{"formula": "2H-WSe2", "case": "point defect Mn_W", "xc": "r2SCAN+rVV10", "remark": "this charge state isn't settled", "Bader charge of the Mn atom in charge state +1 [e]": 0.78}
{"formula": "YAl3N4", "sg": "Cm", "case": "Mn on Y's site, an ordered alloy", "xc": "r²SCAN", "Bader charge of the Mn atom in charge state +2 [e]": 1.64, "Bader charge of the Mn atom in charge state +1 [e]": 1.57, "Bader charge of the Mn atom in charge state 0 [e]": 1.46, "Bader charge of the Mn atom in charge state -1 [e]": 1.25}
{"formula": "ZrO2", "sg": "P42/nmc", "case": "Mn on Zr's site", "xc": "r²SCAN", "Bader charge of the Mn atom in charge state +3 [e]": 2.13, "Bader charge of the Mn atom in charge state +2 [e]": 2.09, "Bader charge of the Mn atom in charge state +1 [e]": 2.04, "Bader charge of the Mn atom in charge state 0 [e]": 2.02, "Bader charge of the Mn atom in charge state -1 [e]": 1.83, "Bader charge of the Mn atom in charge state -2 [e]": 1.54}
{"formula": "Mn interstitial impurity inside a free-standing trigonal-prismatic (2H) WS2 monolayer", "xc": "HSE", "remark": "the same atoms are lower as another defect; such sites, shapes and spins missed their lab check", "net atomic charge of Mn from Bader analysis, charge state -1 [e]": 0.91, "Mn–W bond length to the nearest neighbor (q = -2) [Å]": 2.16, "net atomic charge of Mn from Bader analysis, charge state -2 [e]": 0.74}
{"formula": "MgO", "sg": "Fm-3m", "case": "interstitial Mn", "xc": "r²SCAN", "remark": "the guest may have taken a host atom's site", "Bader charge of the Mn atom in charge state +4 [e]": 1.88}
{"formula": "MnCl2 (10-14) surface", "case": "top Mn atom (originally bonded to 5 Cl) carrying 2 CH3 (the surface has 2 Cl fewer), 1.58 nm² cell", "xc": "r2SCAN+rVV10", "remark": "a state may be metastable", "Bader charge on Mn [e]": 1.29, "total ligand charge by Bader partitioning [e]": -1.15, "outward displacement Δz of the manganese atom [Å]": 0.01, "shortest Mn–surface bond length [Å]": 2.53, "no. of Mn-surface bonds left": 2}
{"formula": "α-GeTe", "sg": "No. 160", "case": "point defect Mn_i", "xc": "r2SCAN+rVV10", "Bader charge of the Mn atom in charge state +2 [e]": 0.87, "Bader charge of the Mn atom in charge state +1 [e]": 0.77}
{"formula": "4H-SiC", "case": "point defect Mn_i", "xc": "r²SCAN", "Bader charge of the Mn atom in charge state +2 [e]": 0.57, "Bader charge of the Mn atom in charge state +1 [e]": 0.26, "Bader charge of the Mn atom in charge state 0 [e]": 0.34, "Bader charge of the Mn atom in charge state -1 [e]": -0.03}
{"formula": "ferroelectric orthorhombic HfO2", "case": "point defect Mn_Hf", "xc": "r²SCAN", "remark": "this charge state isn't settled", "Bader charge of the Mn atom in charge state +3 [e]": 2.13}
{"formula": "bare (100) facet of MnO", "case": "top Mn atom (originally bonded to 5 O) carrying 2 acac (the surface has 2 H on its O atoms), 1.35 nm² cell", "xc": "r2SCAN+rVV10", "remark": "a state may be metastable; a structure isn't fully relaxed", "Bader charge on Mn [e]": 1.51, "total ligand charge by Bader partitioning [e]": -1.77, "outward displacement Δz of the manganese atom [Å]": 2.07, "shortest Mn–surface bond length [Å]": 2.00, "no. of Mn-surface bonds left": 1}
{"formula": "ordered In0.125Al0.875N", "sg": "No. 8", "case": "point defect Mn_Al, an ordered alloy, on the 4b site with 4 N neighbours at a mean 1.90 Å", "xc": "r²SCAN", "Bader charge of the Mn atom in charge state +2 [e]": 1.69, "Bader charge of the Mn atom in charge state +1 [e]": 1.62, "Bader charge of the Mn atom in charge state 0 [e]": 1.49, "Bader charge of the Mn atom in charge state -1 [e]": 1.28}